Crystal & Space group & Case & Theory & Result \\
\hline
Cu & - & Mn$_\text{Cu}$ center, 6.25% Mn doping & PBEsol & N(E) within ~0.4 eV of E$_{F}$ 0.376 states/eV per atom; degree of spin polarisation around E$_{F}$ -21.83 %; net spin magnetization integrated over the cell 3.942 μB; maximum local spin moment 3.525 μB \\
BaAg$_{8}$Te$_{6}$ & R-3, no. 148 & neutral Vac$_\text{Ag}$ center (11-fold site), 30 atoms/cell & MVS & N(E) within ~0.4 eV of E$_{F}$ 0.545 states/eV per atom \\
Ta$_{2}$WTe$_{6}$ & C2/m, no. 12 & - & r2SCAN+D3(BJ) & N(E) within ~0.4 eV of E$_{F}$ 0.298 states/eV per atom \\
LaRu$_{2}$Al$_{2}$B & P4/mmm, no. 123 & - & AM05 & N(E) within ~0.4 eV of E$_{F}$ 0.407 states/eV per atom \\
Y$_{6}$AlSb$_{2}$ & P-62m, no. 189 & neutral Vac$_\text{Y}$ center (11-fold site), 27 atoms/cell & HSE06 & N(E) within ~0.4 eV of E$_{F}$ 0.885 states/eV per atom \\
TiNbWRu & Pmmm & neutral Ti-on-Nb antisite, 32-atom cell & HSE06 & N(E) within ~0.4 eV of E$_{F}$ 0.527 states/eV per atom \\
TaW$_{2}$Mo & Fm-3m, no. 225 & neutral Vac$_\text{Mo}$ center, 32 atoms/cell & PBEsol & N(E) within ~0.4 eV of E$_{F}$ 0.586 states/eV per atom \\
Ti$_{2}$V$_{2}$GeSi & P4mm, no. 99 & - & r2SCAN+SOC & N(E) within ~0.4 eV of E$_{F}$ 0.553 states/eV per atom \\
V$_{3}$Mo$_{2}$Pd & P4/mmm, no. 123 & neutral Va$_\text{Pd}$ center, 24 atoms/cell & r2SCAN+SOC & N(E) within ~0.4 eV of E$_{F}$ 0.903 states/eV per atom \\
Ca2Ru3O8 & C2/m & neutral Cu interstitial, 26-atom cell & PBEsol & N(E) within ~0.4 eV of E$_{F}$ 0.614 states/eV per atom; degree of spin polarisation around E$_{F}$ -6.92 %; maximum local spin moment 0.429 μB \\
PdRh$_{2}$Se$_{4}$ & I4$_{1}$/amd, no. 141 & neutral Vac$_\text{Pd}$ center, 28 atoms/cell & OFR2 & N(E) within ~0.4 eV of E$_{F}$ 0.577 states/eV per atom \\
Pt$_{2}$AuCu$_{5}$ & I4/mmm, no. 139 & - & LDA & N(E) within ~0.4 eV of E$_{F}$ 0.416 states/eV per atom \\
WMo$_{2}$Al & P4$_{2}$/mmc, no. 131 & - & HSE06 & N(E) within ~0.4 eV of E$_{F}$ 0.349 states/eV per atom \\
Sn$_{3}$GeSi$_{10}$ & Cm, no. 8 & neutral Ge$_\text{Si}$ center (site 2 of 10), 42 atoms/cell & PBEsol & N(E) within ~0.4 eV of E$_{F}$ 0.138 states/eV per atom \\
Ta$_{4}$W$_{3}$Mo$_{4}$ & C2/m, no. 12 & neutral Vac$_\text{W}$ center (next to 4 Mo, 2 Ta and 2 W), 44 atoms/cell & rev-vdW-DF2 & N(E) within ~0.4 eV of E$_{F}$ 0.644 states/eV per atom \\
Mo3VS6Se2 & P3m1 & - & optB86b-vdW & N(E) within ~0.4 eV of E$_{F}$ 0.184 states/eV per atom; degree of spin polarisation around E$_{F}$ -25.74 %; maximum local spin moment 0.771 μB \\
LaV$_{2}$Si$_{2}$C & P4/mmm, no. 123 & neutral Va$_\text{V}$ center, 24 atoms/cell & PBEsol & N(E) within ~0.4 eV of E$_{F}$ 0.643 states/eV per atom; degree of spin polarisation around E$_{F}$ -1.70 %; net spin magnetization integrated over the cell 0.696 μB; maximum local spin moment 0.350 μB \\
SrMg$_{11}$Ni & P-1, no. 2 & neutral Vac$_\text{Mg}$ center (next to 10 Mg), 26 atoms/cell & r2SCAN & N(E) within ~0.4 eV of E$_{F}$ 0.505 states/eV per atom \\
Nb2Co2Cu & P4/mbm & - & HSEsol & N(E) within ~0.4 eV of E$_{F}$ 0.493 states/eV per atom \\
Pt$_{2}$Ni$_{3}$Si$_{2}$ & C2/m, no. 12 & - & r2SCAN+rVV10 & N(E) within ~0.4 eV of E$_{F}$ 0.513 states/eV per atom \\
Au$_{12}$CuIn$_{3}$ & P4/mmm, no. 123 & Sn$_\text{In}$ center (site 1 of 2), substitution level 1/6 & PBEsol & N(E) within ~0.4 eV of E$_{F}$ 0.330 states/eV per atom \\
Ag$_{2}$Sb$_{2}$Se$_{5}$S & Cm, no. 8 & - & AM05 & N(E) within ~0.4 eV of E$_{F}$ 0.447 states/eV per atom; E$_{mix}$ (ref. AgSbSe$_{3}$ and AgSbS$_{3}$, both C2/m) 5.724 meV/atom \\
YGaAl$_{2}$ & P4/mmm, no. 123 & Pb$_\text{Al}$ center, substitution level 1/16 & r2SCAN & N(E) within ~0.4 eV of E$_{F}$ 0.336 states/eV per atom \\
TiMnCu$_{4}$In$_{2}$ & P4/mmm, no. 123 & Zr$_\text{Ti}$ center, substitution level 1/4 & PBEsol & N(E) within ~0.4 eV of E$_{F}$ 0.410 states/eV per atom; degree of spin polarisation around E$_{F}$ 5.41 %; net spin magnetization integrated over the cell 15.67 μB; maximum local spin moment 3.696 μB \\
ScRu2As2 & Fmmm & - & rSCAN & N(E) within ~0.4 eV of E$_{F}$ 0.415 states/eV per atom \\
B2 RuAl & Pm-3m, no. 221 & Mg$_\text{Al}$ center, substitution level 1/16 & MS0 & N(E) within ~0.4 eV of E$_{F}$ 0.774 states/eV per atom \\
L10 AuCu & P4/mmm & Ag substituting for Au, 12.5% Ag & r2SCAN & N(E) within ~0.4 eV of E$_{F}$ 0.276 states/eV per atom \\
Sc$_{4}$AgZn$_{2}$In & R-3m, no. 166 & - & PBEsol & N(E) within ~0.4 eV of E$_{F}$ 0.881 states/eV per atom \\
Fe$_{6}$CoPt & I4/mmm, no. 139 & Al$_\text{Pt}$ center, substitution level 1/4 & r2SCAN & N(E) within ~0.4 eV of E$_{F}$ 0.430 states/eV per atom; degree of spin polarisation around E$_{F}$ -38.53 %; net spin magnetization integrated over the cell 74.76 μB; maximum local spin moment 2.926 μB \\
Pt3Al & P4/mbm & Pb substituting for Al, 1 in 8 & r2SCAN & N(E) within ~0.4 eV of E$_{F}$ 0.515 states/eV per atom \\
Hf$_{2}$SnSe$_{4}$Te$_{2}$ & P3m1, no. 156 & - & r2SCAN & N(E) within ~0.4 eV of E$_{F}$ 0.166 states/eV per atom \\
SrPtGa & P-6m2 & neutral C interstitial, 24-atom cell & r2SCAN & N(E) within ~0.4 eV of E$_{F}$ 0.588 states/eV per atom \\